Computed values

crystal & system & functional & remark & result \\
\hline
otherwise H-passivated Si(001)-2×1 surface with rebonded SB steps & reaction SbH3(g) → SbH2* + H* (dissociative adsorption) at the two atoms of the upper terrace's last dimer (bare Si and bare Si), 4.73 nm² supercell & HSE06-D3(BJ)//r2SCAN+rVV10 & not checked against measurements & ΔE_ads before reaction (negative if bound) -0.46 eV; reaction energy ΔE, separated reactants → product -2.75 eV \\
α-cristobalite SiO2(101) with 4.9 single Si-OH groups per nm² & reaction O-SiHMe(OEt)* + O3 → O-SiH(OEt)(OOOMe)* (oxidant's insertion; following O-H* + SiHMe(OEt)2 → O-SiHMe(OEt)* + EtOH; the grafted Si is bonded to one O of the surface), 1.63 nm² supercell & HSE06-D3(BJ)//r2SCAN+rVV10 & not checked against measurements & ΔE_ads before reaction (negative if bound) -0.18 eV; reaction energy ΔE, separated reactants → product -2.83 eV; reaction energy for the lowest-energy site found, from separated reactants to product -2.91 eV \\
Ge(110), with one H on each top Ge atom & etch step (*Ge)(*GeH)2GeBr + H2O(g) → (*Ge)(*GeH)GeBr(OH) + *GeH2 (H2O breaking the Ge-Ge chain bond), 1.36 nm² cell & r2SCAN+rVV10 & not checked against measurements & energy of adsorption before reaction (negative = favourable) -0.23 eV; ΔE (separated reactants → product) 1.28 eV \\
hydroxylated monoclinic-phase HfO2(-111) at 2.3 terminal plus 2.3 bridging OH per nm² & reaction O-H* + SiBr4 → O-SiBr3* + HBr (first ligand exchange), cell area 1.31 nm² & RPBE//r2SCAN+rVV10 & not checked against measurements & pre-reaction adsorption energy (negative = energetically favorable) 0.75 eV; energy of reaction ΔEr at the most favourable site studied (reactants and products both separated) 0.08 eV; reaction energy ΔEr before product desorption, referenced to the separated reactants 1.20 eV \\